{"compound": "hydroxylated monoclinic ZrO2 (-111) facet with 4.5 μ-OH groups per nm²", "system": "N atom (in C7H11NZr; bonded to 2 C and Zr, and to Zr of the surface) of the adsorbed product of the step O-H* + O-Zr(C5H5)(NMe2)2* → (O)2Zr(C5H5)(NMe2)* + HNMe2 (earlier: ZrCp(NMe2)3 binds at O-H and loses NMe2 as HNMe2), adsorbate coverage of 0.75 per nm²", "method": "r2SCAN+rVV10", "remark": "the product may have lower forms", "shortest N-C bond distance [Å]": 1.46, "length of the longest nitrogen–carbon bond [Å]": 1.47, "N-Zr bond distance [Å]": 2.23, "d(N–Zr_surf) [Å]": 2.40, "height relative to the topmost heavy atom of the surface before adsorption [Å]": 1.1}
{"compound": "p(2×2) asymmetric-dimer reconstruction of clean Ge(100)", "system": "N atom (bonded to 2 C and Hf) of intact adsorbed HfCp(NMe2)3, adsorbate coverage of 0.78 per nm²", "method": "r2SCAN+rVV10", "remark": "partly dissociated, with a bond stretched by over 18%", "shortest N-C bond distance [Å]": 1.45, "length of the longest nitrogen–carbon bond [Å]": 1.46, "N-Hf bond distance [Å]": 2.08, "height relative to the topmost heavy atom of the surface before adsorption [Å]": 3.3}
{"compound": "clean β-Si3N4(0001) slab", "system": "N atom (bonded to 2 C and Ta) of intact adsorbed Ta(NtBu)(NEt2)3, adsorbate coverage of 0.67 per nm²", "method": "r2SCAN+rVV10", "remark": "the surface is metastable, as it has a lower form", "shortest N-C bond distance [Å]": 1.47, "length of the longest nitrogen–carbon bond [Å]": 1.48, "N-Ta bond distance [Å]": 2.03, "height relative to the topmost heavy atom of the surface before adsorption [Å]": 4.2}
{"compound": "bare NiSi(010), in the setting Pnma, whose b is the shortest axis", "system": "N atom (bonded to 2 C and Ta, and to Ni of the surface) of intact adsorbed Ta(NtBu)(NEt2)3, coverage 0.44 per nm²", "method": "r2SCAN+rVV10", "remark": "the thin slab distorts; the surface is metastable, as it has a lower form", "shortest N-C bond distance [Å]": 1.48, "length of the longest nitrogen–carbon bond [Å]": 1.50, "N-Ta bond distance [Å]": 2.08, "d(N–Ni_surf) [Å]": 2.10, "height relative to the topmost heavy atom of the surface before adsorption [Å]": 2.7}
{"compound": "dried amorphous SiO2, with strained, exposed Si and 1.4 free OH per nm²", "system": "N atom (bonded to 2 C and Ta; one of 3 alike) of intact adsorbed Ta(NMe2)5, coverage 0.69 per nm²", "method": "r2SCAN+rVV10", "remark": "one small patch, and a learned potential made the glass; the surface is metastable, as it has a lower form; at best metastable, as a reacted form is lower", "shortest N-C bond distance [Å]": 1.45, "length of the longest nitrogen–carbon bond [Å]": 1.46, "N-Ta bond distance [Å]": 2.01, "height relative to the topmost heavy atom of the surface before adsorption [Å]": 2.5}
{"compound": "amorphous InGaZnO4 with a surface OH density of 6.9 nm⁻²", "system": "N atom (in C7H11NZr; bonded to 2 C and Zr, and to Ga of the surface) of the adsorbed product of the step O-H* + O-Zr(C5H5)(NMe2)2* → (O)2Zr(C5H5)(NMe2)* + HNMe2 (earlier: ZrCp(NMe2)3 binds at O-H and loses NMe2 as HNMe2), adsorbate coverage of 0.86 per nm²", "method": "r2SCAN+rVV10", "remark": "one small patch, and a learned potential made the glass; the surface is metastable, as it has a lower form; the product may have lower forms", "shortest N-C bond distance [Å]": 1.47, "length of the longest nitrogen–carbon bond [Å]": 1.48, "N-Zr bond distance [Å]": 2.42, "d(N–Ga_surf) [Å]": 1.92, "height relative to the topmost heavy atom of the surface before adsorption [Å]": 0.3}
{"compound": "wurtzite ZnO(10-10) hydroxylated to 3.0 terminal and 3.0 bridging OH plus 3.0 adsorbed H2O per nm²", "system": "N atom (in C4H13N2Si; bonded to 2 C and Si; accepting an H bond from O) of the adsorbed product of the step O-H* + SiH(NMe2)3 → O-SiH(NMe2)2* + HNMe2, adsorbate coverage of 0.75 per nm²", "method": "r2SCAN+rVV10", "remark": "the product may have lower forms", "shortest N-C bond distance [Å]": 1.46, "length of the longest nitrogen–carbon bond [Å]": 1.47, "N-Si bond distance [Å]": 1.76, "H···A hydrogen-bond length (accepted from O) [Å]": 1.74, "height relative to the topmost heavy atom of the surface before adsorption [Å]": 2.0}